| compound | space group | case | functional | remark | result |
|---|---|---|---|---|---|
| TiAl3-type VPt3 | - | Sb_V, 1 of 8 replaced | r2SCAN | doubtful | lattice constant a 3.886 Å; lattice constant c 7.929 Å; mean distance from the doped site to its 12 nearest neighbours 2.826 Å; change in volume per atom 1.658 % |
| Sc2ZrS3 | P63/mmc | Hf substituting for Zr, 1 in 6 | r2SCAN | - | lattice constant a 3.595 Å; lattice constant c 18.97 Å; mean distance from the doped site to its 6 nearest neighbours 2.613 Å; change in volume per atom -0.251 % |